Cu$_2$GaInSe$_2$Te$_2$ (C2, no. 5), holes | r2SCAN+SOC (remark: The undoped crystal's own electrons and holes change the coefficient by 10 μV/K or more up to 10¹⁹ per cm³ at 600 K and up to 10¹⁹ at 900 K, and the second set's often at heavier doping and lower temperature too. Those values, of which some even have their sign reversed, hang on the gap, and on giving electrons and holes the same relaxation time. r2SCAN usually makes a gap too narrow. HSE06 gives these bands a gap of 0.84 eV) | Seebeck coefficient at 900 K (doping 1e+18 per cm³): -108 μV/K | Seebeck coefficient at 900 K (doping 1e+19 per cm³): 169 μV/K | Seebeck coefficient at 900 K (doping 1e+20 per cm³): 270 μV/K | Seebeck coefficient at 900 K (doping 1e+21 per cm³): 130 μV/K
augelite (Al$_2$H$_3$O$_7$P), holes | HSE06+SOC | Seebeck coefficient at 900 K (doping 1e+18 per cm³): 821 μV/K | Seebeck coefficient at 900 K (doping 1e+19 per cm³): 623 μV/K | Seebeck coefficient at 900 K (doping 1e+20 per cm³): 425 μV/K | Seebeck coefficient at 900 K (doping 1e+21 per cm³): 228 μV/K
AuBaPSr (F$\bar{4}$3m, no. 216), holes | r2SCAN+SOC (remark: The undoped crystal's own electrons and holes change the coefficient by 10 μV/K or more up to 10¹⁹ per cm³ at 900 K, and the second set's often at heavier doping and lower temperature too. Those values hang on the gap, and on giving electrons and holes the same relaxation time. r2SCAN usually makes a gap too narrow. HSE06 gives these bands a gap of 0.91 eV) | Seebeck coefficient at 900 K (doping 1e+18 per cm³): 58 μV/K | Seebeck coefficient at 900 K (doping 1e+19 per cm³): 492 μV/K | Seebeck coefficient at 900 K (doping 1e+20 per cm³): 337 μV/K | Seebeck coefficient at 900 K (doping 1e+21 per cm³): 158 μV/K
GaInTe$_3$ (Cc, no. 9), conduction-band electrons | HSE06+SOC | Seebeck coefficient at 900 K (doping 1e+18 per cm³): -649 μV/K | Seebeck coefficient at 900 K (doping 1e+19 per cm³): -454 μV/K | Seebeck coefficient at 900 K (doping 1e+20 per cm³): -262 μV/K | Seebeck coefficient at 900 K (doping 1e+21 per cm³): -109 μV/K
In7RhGeO8 (F-43m), electrons | r2SCAN+SOC | Seebeck coefficient at 900 K (doping 1e+18 per cm³): -419 μV/K | Seebeck coefficient at 900 K (doping 1e+19 per cm³): -235 μV/K | Seebeck coefficient at 900 K (doping 1e+20 per cm³): -90 μV/K
B$_2$MgO$_5$Sr (P2$_1$/c, no. 14), holes | r2SCAN+SOC (remark: The holes are so heavy that they may hop rather than move in bands, which the calculation assumes) | Seebeck coefficient at 900 K (doping 1e+18 per cm³): 826 μV/K | Seebeck coefficient at 900 K (doping 1e+19 per cm³): 628 μV/K | Seebeck coefficient at 900 K (doping 1e+20 per cm³): 429 μV/K | Seebeck coefficient at 900 K (doping 1e+21 per cm³): 232 μV/K
LaAg3S3 (R-3), holes | r2SCAN+SOC | Seebeck coefficient at 900 K (doping 1e+18 per cm³): 789 μV/K | Seebeck coefficient at 900 K (doping 1e+19 per cm³): 591 μV/K | Seebeck coefficient at 900 K (doping 1e+20 per cm³): 393 μV/K | Seebeck coefficient at 900 K (doping 1e+21 per cm³): 196 μV/K
Li$_5$O$_5$Ta (C2/c, no. 15), holes | HSE06+SOC | Seebeck coefficient at 900 K (doping 1e+18 per cm³): 859 μV/K | Seebeck coefficient at 900 K (doping 1e+19 per cm³): 661 μV/K | Seebeck coefficient at 900 K (doping 1e+20 per cm³): 462 μV/K | Seebeck coefficient at 900 K (doping 1e+21 per cm³): 264 μV/K
Ga$_2$InN$_3$ (Cc, no. 9), conduction-band electrons | r2SCAN+SOC | Seebeck coefficient at 900 K (doping 1e+18 per cm³): -374 μV/K | Seebeck coefficient at 900 K (doping 1e+19 per cm³): -190 μV/K | Seebeck coefficient at 900 K (doping 1e+20 per cm³): -68 μV/K
Ga$_2$SrTe$_4$ (Cccm, no. 66), holes | r2SCAN+SOC (remark: The undoped crystal's own electrons and holes change the coefficient by 10 μV/K or more up to 10¹⁸ per cm³ at 600 K and up to 10¹⁹ at 900 K, and the second set's often at heavier doping and lower temperature too. Those values, of which some even have their sign reversed, hang on the gap, and on giving electrons and holes the same relaxation time. r2SCAN usually makes a gap too narrow. HSE06 gives these bands a gap of 0.85 eV) | Seebeck coefficient at 900 K (doping 1e+18 per cm³): -93 μV/K | Seebeck coefficient at 900 K (doping 1e+19 per cm³): 355 μV/K | Seebeck coefficient at 900 K (doping 1e+20 per cm³): 278 μV/K | Seebeck coefficient at 900 K (doping 1e+21 per cm³): 112 μV/K
HfPt$_4$Sb$_4$Zr$_2$ (I$\bar{4}$2m, no. 121), holes | r2SCAN+SOC (remark: The undoped crystal's own electrons and holes change the coefficient by 10 μV/K or more up to 10¹⁸ per cm³ at 900 K, and the second set's often at heavier doping and lower temperature too. Those values hang on the gap, and on giving electrons and holes the same relaxation time. HSE06 gives these bands a gap of 1.15 eV) | Seebeck coefficient at 900 K (doping 1e+18 per cm³): 529 μV/K | Seebeck coefficient at 900 K (doping 1e+19 per cm³): 516 μV/K | Seebeck coefficient at 900 K (doping 1e+20 per cm³): 323 μV/K | Seebeck coefficient at 900 K (doping 1e+21 per cm³): 144 μV/K
ErP (Fm$\bar{3}$m, no. 225), holes | r2SCAN+SOC (remark: The undoped crystal's own electrons and holes change the coefficient by 10 μV/K or more up to 10²⁰ per cm³ at 300 K, up to 10²¹ at 600 K and up to 10²¹ at 900 K, and the second set's often at heavier doping and lower temperature too. Those values, of which some even have their sign reversed, hang on the overlap, and on giving electrons and holes the same relaxation time. r2SCAN can close a real gap. In the DFT code and without spin-orbit coupling, HSE06 gives these bands no gap) | Seebeck coefficient at 900 K (doping 1e+18 per cm³): -13 μV/K | Seebeck coefficient at 900 K (doping 1e+19 per cm³): -13 μV/K | Seebeck coefficient at 900 K (doping 1e+20 per cm³): -9 μV/K | Seebeck coefficient at 900 K (doping 1e+21 per cm³): 26 μV/K
CuHfS$_4$Y (Imma, no. 74), holes | r2SCAN+SOC (remark: The undoped crystal's own electrons and holes change the coefficient by 10 μV/K or more up to 10¹⁹ per cm³ at 600 K and up to 10²⁰ at 900 K, and the second set's often at heavier doping and lower temperature too. Those values, of which some even have their sign reversed, hang on the gap, and on giving electrons and holes the same relaxation time. r2SCAN usually makes a gap too narrow. HSE06 gives these bands a gap of 0.99 eV) | Seebeck coefficient at 900 K (doping 1e+18 per cm³): -77 μV/K | Seebeck coefficient at 900 K (doping 1e+19 per cm³): 33 μV/K | Seebeck coefficient at 900 K (doping 1e+20 per cm³): 267 μV/K | Seebeck coefficient at 900 K (doping 1e+21 per cm³): 135 μV/K
Ag3(PF6)F2 (C222), electrons | r2SCAN+SOC | Seebeck coefficient at 900 K (doping 1e+18 per cm³): -609 μV/K | Seebeck coefficient at 900 K (doping 1e+19 per cm³): -411 μV/K | Seebeck coefficient at 900 K (doping 1e+20 per cm³): -220 μV/K | Seebeck coefficient at 900 K (doping 1e+21 per cm³): -64 μV/K
K2NaAlF6 (Fm-3m), holes | r2SCAN+SOC (remark: The holes are so heavy that they may hop rather than move in bands, which the calculation assumes) | Seebeck coefficient at 900 K (doping 1e+18 per cm³): 901 μV/K | Seebeck coefficient at 900 K (doping 1e+19 per cm³): 703 μV/K | Seebeck coefficient at 900 K (doping 1e+20 per cm³): 505 μV/K | Seebeck coefficient at 900 K (doping 1e+21 per cm³): 306 μV/K
S$_8$Sn$_2$Zr$_3$ (C2/m, no. 12), conduction-band electrons | r2SCAN+SOC (remark: The undoped crystal's own electrons and holes change the coefficient by 10 μV/K or more up to 10¹⁸ per cm³ at 600 K and up to 10¹⁹ at 900 K, and the second set's often at heavier doping and lower temperature too. Those values hang on the gap, and on giving electrons and holes the same relaxation time. r2SCAN usually makes a gap too narrow. HSE06 gives these bands a gap of 1.03 eV) | Seebeck coefficient at 900 K (doping 1e+18 per cm³): -5 μV/K | Seebeck coefficient at 900 K (doping 1e+19 per cm³): -378 μV/K | Seebeck coefficient at 900 K (doping 1e+20 per cm³): -278 μV/K | Seebeck coefficient at 900 K (doping 1e+21 per cm³): -120 μV/K